DFT results

Q: What does r²SCAN+rVV10 give for a-Bi0.53Ba0.31Hf0.16O1.425 (remark: a learned potential made the glass)?
A: The density is 7.220 g/cm³, the elastic modulus is 40.932 GPa, the average coordination number of the cations is 5.237, the average nearest-neighbor bond length is 2.392 Å and the energy of formation is -2.212 eV atom⁻¹.